θ-Al₂O₃, N substitutional on O adjacent to a N substitutional on O, charge-state-specific ground-state geometry; DD-r²SCAN (remark: the pair may not be bound; not checked against measurements); relaxation volume (charge -2, Fermi level at the valence band top): 7.6 Å³; relaxation volume (charge -2, Fermi level at the conduction band bottom): -6.9 Å³; slope of the formation energy with tensile biaxial strain in the (001) plane (charge -2, Fermi level at the valence band top): -171 meV/%; slope of the formation energy with tensile strain under uniaxial stress along [100] (charge -2, Fermi level at the valence band top): -54 meV/%